[PBE0-D3(BJ)/SMD//B3LYP-D4] the aqueous cleavage of the Y-O bond of Y(OH)F(H2O)-OY(OH)2(H2O) (a cluster model of Y2O3) by HF with H3O⁺, 3 further explicit waters, etchant at 1 mol/L, its parts already together, a path on which the metal first binds the new group (remark: this method missed its lab check; the change with temperature is unreliable; rough, as its top isn't a saddle; the metal has fewer neighbors than in many solids, so may react far more easily than its film; the metal may hold too few waters; ωB97M-V's barriers on metals are below measured ones; forms with a further bridge, which can be much lower, were left out): log10 of the Eyring rate per bond in s⁻¹ (80 °C, 1 mol/L of preassociated etchant) = 6.7
[PBE0-D3(BJ)/SMD//B3LYP-D4] aqueous cleavage of the Si-H bond of SiH(SiH3)2-H (a cluster model of silicon) by HF2⁻ with NH4⁺, 3 further explicit waters, etchant at 1 mol/L, its parts already together, associative path (remark: this method missed its lab check; the change with temperature is unreliable): log10 of the Eyring rate per bond in s⁻¹ (80 °C, 1 mol/L of preassociated etchant) = -0.8